formula, symmetry, system, method, calculated min. direct gap [eV], measured
KBa2AsO5, "Immm, no. 71", -, revPBE0, 4.765, -
SbSeBr, P3m1, on the lattice of SbSeCl, PBE0, 1.639, -
CdI2-type SnSe2, -, "under uniaxial strain of +2% in the [0001] direction, other dimensions fixed", DFT-LDA, 1.027, "unstrained SnSe2 (CdI2 type, P-3m1): smallest direct gap 1.97 eV (single crystal, 77 K, allowed direct transitions, optical absorption edge)"
L21 Fe2GaV, -, -, HSE06 hybrid DFT, 1.830, -
Sr2NH, "P-3m1, no. 164", in the Ba2NH lattice, r2SCAN meta-GGA, 2.103, -
argutite (GeO2), -, -0.75% biaxial strain parallel to (110), r2SCAN meta-GGA, 2.713, "unstrained GeO2 (rutile, P42/mnm): optical gap 5.35 eV (direct-allowed transition)"
Ge2N2O, "Cmc21, no. 36", uniaxially strained by +3% along [010], MGGAC, 3.935, -
Hf2N2S, "P-3m1, no. 164", "under uniaxial strain of +2.25% in the [0001] direction, other dimensions fixed", HSE06 hybrid DFT, 2.852, -